Compound  System  Theory  Remark  Result
hexafluorobutadiene adsorbed on θ-TaN(0001), with a full layer of NH in the places of the next N  molecularly adsorbed at 1.12 per nm²  rev-vdW-DF2  not checked against measurements; an idealized termination  adsorption energy E_ads (negative = exothermic) -0.35 eV
BH3(ads) on Co(0001)  -  rev-vdW-DF2  this method missed its lab check  E_ads (negative if bound) -2.33 eV